[harmonic transition-state theory on r²SCAN+rVV10//rev-vdW-DF2] reaction MoO(PhEt)* → Mo(PhEt)* + O* on Mo(111), PhEt: ethylbenzene (remark: the same calculation in rev-vdW-DF2 missed its lab check on barriers): log10(k_1/s⁻¹), forward step, T = 200 °C = 4.0, log10(k_1/s⁻¹), forward step, T = 300 °C = 5.7, log10(k_1/s⁻¹), forward step, T = 400 °C = 6.8, 300 °C reverse rate constant per site at unit coverages, log10(k/s⁻¹) = 5.1
[HSE06 on r²SCAN geometries (VASP)] aluminium antimonide [F-43m], Al-site Ga at the (111) ISF, charge state 0 (remark: not checked against measurements): segregation energy at the site closest to the fault plane (negative = bound) = 0.007 eV, minimum segregation energy among sites near the fault, negative if attractive = 0.004 eV
[a collision-limit estimate on CCSD(T)//PBE0-D3(BJ)] gas-phase reaction SiCl3(dmp) → SiCl3 + dmp, dmp: 3-dimethylaminopropyl (remark: not checked against measurements): upper limit of log10 k∞ (k∞ in s⁻¹) at 200 °C = -21.8, upper limit of log10 k∞ (k∞ in s⁻¹) at 300 °C = -14.3, upper limit of log10 k∞ (k∞ in s⁻¹) at 400 °C = -9.0
[RPBE//rev-vdW-DF2] the reaction AlH(CH3)Cl* → AlH(CH3)* + Cl* on Al/Co-terminated CoAl(110): intrinsic activation energy of the surface step, from the adsorbed reactant = 0.11 eV, E_TS relative to the gas-phase reactant = -1.85 eV
[scalar-relativistic MP2] an isolated pair of neutral O and Ta atoms, lowest electronic state found, classical scattering by the repulsive part of the potential, by centre-of-mass energy (remark: not checked against measurements): elastic momentum-transfer cross section Q_m at 100 eV = 2.68 Å², elastic momentum-transfer cross section Q_m at 300 eV = 1.71 Å², elastic momentum-transfer cross section Q_m at 1000 eV = 0.905 Å², elastic momentum-transfer cross section Q_m at 3000 eV = 0.441 Å²
[r²SCAN+rVV10] polar o-Hf0.5Zr0.5O2 co-doped with cation-site Ta (3.12%) and anion-site N (1.56%), fully relaxed, single Zr16Hf15TaO63N SQS: effective coordination number of Ta = 6.5, average bond length of Ta = 2.058 Å, effective coordination number of Hf = 6.8, average bond length of Hf = 2.133 Å, effective coordination number of Zr = 6.7, average bond length of Zr = 2.146 Å
[ωB97M-V//ωB97X-D3(BJ)] gaseous SnCl2(C2H4), name: dichloro(ethylene)tin (remark: not checked against measurements): vertical ionisation energy (VIE) = 9.46 eV, adiabatic ionization energy (AIE) = 8.95 eV, electron affinity at the fixed neutral geometry = 0.57 eV, adiabatic electron affinity (optimised anion fragmented but still loosely held together) = 1.41 eV, vertical detachment energy (VDE) of the anion as a loosely bound fragment complex = 1.85 eV
[r²SCAN+rVV10//rev-vdW-DF2] MoOI3 adsorbed on Si-terminated Mo3Si(110) (remark: the same calculation in rev-vdW-DF2 missed its lab check): binding energy to the surface (negative if bound) = -4.29 eV, formation energy relative to Mo(s), HI(g), H2O(g) and H2(g) = -5.11 eV
[ωB97M-V/SMD//B3LYP-D4] aqueous cleavage of the Si-Sb bond of SiH2(OH)-SbH2 (a cluster model of antimony-doped silicon) by F⁻, plus 3 explicit H2O, etchant conc. 1 M, proceeding associatively (remark: this method missed its lab check): reactant complex (RC) electronic energy relative to infinitely separated reactants = -45.1 kJ/mol, electronic energy of the first saddle point (Si–F bond formation) measured from the separated reactants = -26.4 kJ/mol, first-intermediate (adduct) electronic energy relative to the free reactants = -51.0 kJ/mol, electronic energy of the silicon–antimony bond cleavage transition state (TS2) referenced to the infinitely separated reactants = -39.0 kJ/mol, electronic energy of IM2 (bond cleaved, new group attached to the centre) with respect to the isolated reactants = -63.2 kJ/mol, electronic energy change from the separated reactants to transition state 3 (hydrogen transfer) = -27.5 kJ/mol
[r²SCAN+rVV10] hydroxylated monoclinic ZrO2(-111) with 4.5 bridging OH/nm², reaction O-H* + MoO2Cl2 → O-MoO2Cl* + HCl (first ligand exchange), in-plane supercell area 1.33 nm²: net Bader charge of the reacting H atom at the saddle point = 0.59 e, net Bader charge of the reacting Mo atom at the saddle point = 2.67 e, net Bader charge of the reacting Cl atom at the saddle point = -0.69 e
[r²SCAN] O interstitial in amorphous In-Ga-Zn-O (In:Ga:Zn = 4:1:1), charge -2, as an oxide ion, with O bonded to Ga at 1.94 Å, In at 2.14 Å, In at 2.14 Å (remark: a learned potential made the glass): maximum harmonic wavenumber ν̃_max of the defect atoms, host held fixed = 536 1/cm, net Bader charge of that oxygen atom = -1.30 e
[rev-vdW-DF2] surface reaction H2O_ads → OH_ads + H_ads on single-crystal Ru(10-15) (remark: not checked against measurements): reaction energy with each species adsorbed separately = -0.83 eV